{"compound": "second intermediate in the aqueous cleavage of the Si-O bond of SiF3-OSn(OH)3 (a cluster model of a silicate of Sn) by water", "system": "3 further explicit waters, in pure water, associative path; at this point: adduct", "method": "ωB97M-V/SMD//B3LYP-D4", "WBI of the Si–O bond to the leaving group": 0.76, "partial charge on the central Si from IAO population analysis [e]": 1.98, "leaving O atom charge (IAO) [e]": -1.04}
{"compound": "transition state 3 of H3O⁺-promoted hydrolytic cleavage of the Si-O bond in the SiO2 model cluster Si(OH)F2-OSiH3, aqueous", "system": "1 further explicit water, etchant at 1 mol/L, associative path; at this point: Si-O breaks and H transfer", "method": "ωB97M-V/SMD//B3LYP-D4", "WBI of the Si–O bond to the leaving group": 0.33, "partial charge on the central Si from IAO population analysis [e]": 2.02, "leaving O atom charge (IAO) [e]": -0.81}
{"compound": "second transition state (TS2) in the mechanism by which HF cleaves the Si–O bond of SiF3-OSi(OH)3 (a cluster representing SiO2) in water", "system": "4 further explicit waters, etchant at 1 mol/L, associative path; at this point: Si-O forms", "method": "ωB97M-V/SMD//B3LYP-D4", "WBI of the Si–O bond to the leaving group": 0.63, "partial charge on the central Si from IAO population analysis [e]": 2.03, "leaving O atom charge (IAO) [e]": -1.03, "Wiberg index of the developing Si···O bond": 0.09}
{"compound": "first intermediate of Si–O bond scission in Si(OSiH3)(OH)2-OSiH3 (SiO2 cluster model) by H3PO4 in water", "system": "2 further explicit waters, etchant at 1 mol/L, associative path; at this point: adduct", "method": "ωB97M-V/SMD//B3LYP-D4", "WBI of the Si–O bond to the leaving group": 0.60, "partial charge on the central Si from IAO population analysis [e]": 1.88, "leaving O atom charge (IAO) [e]": -1.04}
{"compound": "the first transition state in the aqueous cleavage of the Si-O bond of Si(OSiH3)(OH)2-OSiH3 (a cluster model of SiO2) by acid hydrolysis with H3O⁺", "system": "no further explicit waters, etchant at 1 mol/L, associative path; at this point: Si-O forms", "method": "ωB97M-V/SMD//B3LYP-D4", "WBI of the Si–O bond to the leaving group": 0.48, "partial charge on the central Si from IAO population analysis [e]": 1.96, "leaving O atom charge (IAO) [e]": -0.80, "Wiberg index of the developing Si···O bond": 0.08}
{"compound": "second transition state in the aqueous cleavage of the Si-O bond of SiH(SiH3)2-OH (a cluster model of silicon) by OH⁻", "system": "3 further explicit waters, etchant at 1 mol/L, associative path; at this point: Si-O breaks and H transfer", "method": "ωB97M-V/SMD//B3LYP-D4", "WBI of the Si–O bond to the leaving group": 0.13, "partial charge on the central Si from IAO population analysis [e]": 0.71, "leaving O atom charge (IAO) [e]": -0.92}
{"compound": "third transition state in the aqueous cleavage of the Si-O bond of Si(NH2)3-OSiH3 (a cluster model of silicon oxynitride) by HF with HCl", "system": "3 further explicit waters, etchant at 1 mol/L, its parts already together, associative path; at this point: H transfer", "method": "ωB97M-V/SMD//B3LYP-D4", "WBI of the Si–O bond to the leaving group": 0.58, "partial charge on the central Si from IAO population analysis [e]": 1.80, "leaving O atom charge (IAO) [e]": -1.03}
{"compound": "TS1 for Si–O cleavage by H3PO4 in the SiO2 cluster model Si(OH)3-OSiH3 in aqueous solution", "system": "1 further explicit water, etchant at 1 mol/L, associative path; at this point: Si-O forms", "method": "ωB97M-V/SMD//B3LYP-D4", "WBI of the Si–O bond to the leaving group": 0.64, "partial charge on the central Si from IAO population analysis [e]": 1.90, "leaving O atom charge (IAO) [e]": -1.04, "Wiberg index of the developing Si···O bond": 0.27}